Simulation summary

Task: estimate the r2SCAN+rVV10 result for the reaction OH* + NH3 → NH2* + H2O (surface group's replacement) on hydroxylated hexagonal La$_2$O$_3$(0001) (10.0 OH nm⁻²) (surface supercell of 1.20 nm²) (remark: the saddle covers only a later part of the step).
Answer: TS bond length of the longer of the two La–O bonds that are cleaved 2.64 Å and lower bound on the magnitude of the imaginary frequency at the transition state 85 cm-1